First-principles data

Crystal  Space group  System  Method  Remark  γ$_{surf}$ [J/m^2]
ScNbRu$_{2}$(2 2 1) surface  Fm-3m  -  r2SCAN+rVV10  -  2.97
chalcopyrite ZnSnAs2  I-42d  (001) surface  r2SCAN  -  0.74
Cu$_{9}$Al$_{27}$As$_{17}$PSe$_{18}$(0 1 0) surface  Pmm2  -  r2SCAN  may be polar  0.73
Zn2TeS  P3m1  (10-10) surface  r2SCAN+rVV10  -  0.37
Na$_{2}$Sc$_{3}$Te$_{6}$(0 0 1) surface  C2/m  -  r2SCAN  -  0.26
La$_{2}$Pd$_{5}$Cu$_{5}$(0 2 1) surface  Cmmm  -  r2SCAN  -  1.42
Pd$_{7}$Au$_{5}$(1 1 2) surface  P-4m2  -  r2SCAN  -  1.39
LaGaBiSb(1 3 0) surface  C222$_{1}$  -  r2SCAN+rVV10  -  0.82
Nb2Pd3Se8  Pbam  (010) surface  r2SCAN+rVV10  -  0.42
FePtSb$_{4}$(1 0 0) surface  P2$_{1}$/c  -  r2SCAN  -  0.71
Ba$_{2}$Mg$_{17}$(0001) surface  R-3m  -  r2SCAN+rVV10  -  0.81
P$_{4}$O$_{8}$(1 0 -2) surface  C2/c  -  r2SCAN+rVV10  -  0.17
SrCaMgWO$_{6}$(0 1 1) surface  Pc  -  r2SCAN  -  1.37
CaCu$_{2}$O$_{4}$(1 0 3) surface  I4$_{1}$/amd  -  r2SCAN+U+rVV10  perhaps lowered by a distortion  1.02
KNaBi$_{2}$Ti$_{4}$O$_{12}$(0 0 1) surface  Amm2  -  r2SCAN  may be polar  1.12
Ta$_{18}$CdGe$_{11}$(0 0 1) surface  C2  -  r2SCAN  -  1.75
Ni$_{5}$Cu$_{7}$(2 0 1) surface  Cmmm  -  r2SCAN  -  1.81
Pt5Ge  C2/m  (110) surface  r2SCAN  -  1.52
CaYMg$_{6}$(1 0 4) surface  Amm2  -  r2SCAN  -  0.80
Sr$_{8}$Al$_{12}$O$_{24}$TeSe(1 1 0) surface  P-43m  -  r2SCAN  -  1.21
Hf$_{2}$In(3 2 1) surface  I4/mcm  -  r2SCAN  perhaps lowered by a distortion  1.61
Ti$_{2}$SnC MAX phase(10-12) surface  P6$_{3}$/mmc  -  r2SCAN  -  1.83
Ni$_{3}$Se$_{8}$(01-12) surface  R-3  -  r2SCAN+rVV10  -  0.64
Sc$_{6}$Co$_{2}$Al(1 1 1) surface  Immm  -  r2SCAN  -  1.44